First-principles data

At the DFT (r2SCAN) level, hexagonal NaAlSi (P6₃/mmc, #194) shows a net magnetic moment of 0.00 μB per atom.

At the DFT (r2SCAN) level, trigonal CsLuW₂O₈ (P3̄m1, #164) shows a net magnetic moment of 0.00 μB per atom.

At the DFT (r2SCAN) level, BaLaSiO3N (P212121) shows a net magnetic moment of 0.00 μB per atom.

At the r2SCAN+rVV10 level, tetragonal AgZnBeAlTe₄ (I4̄, #82) shows a net magnetic moment of 0.00 μB per atom.

According to DFT (r2SCAN), cubic YbPtCu₄ (F4̄3m, #216) has a net magnetic moment of 0.00 μB per atom.

At the DFT (r2SCAN) level, Cu2Mg9Zn14Te24 (Pm) shows a net magnetic moment of 0.00 μB per atom.

According to DFT (r2SCAN), orthorhombic BaSrCa₄Ru₈Si₈ (Amm2, #38) has a net magnetic moment of 0.00 μB per atom.

According to SCAN, α-PbO2-type germanium dioxide (Pbcn, #60) has a net magnetic moment of 0.00 μB per atom.

According to DFT (r2SCAN), cubic Ca₂Ru₂O₇ (Fd3̄m, #227) has a net magnetic moment of 0.00 μB per atom.

At the r2SCAN+rVV10 level, monoclinic Ag₂In₂GeSe₆ (Cc, #9) shows a net magnetic moment of 0.00 μB per atom.

At the r2SCAN+rVV10 level, tetragonal Ag₃Hg₂Al₃Te₈ (P4̄, #81) shows a net magnetic moment of 0.00 μB per atom.

According to DFT (r2SCAN), trigonal NdBeSiBN₄ (P31c, #159) (remark: 4f moments left out) has a net magnetic moment of 0.00 μB per atom.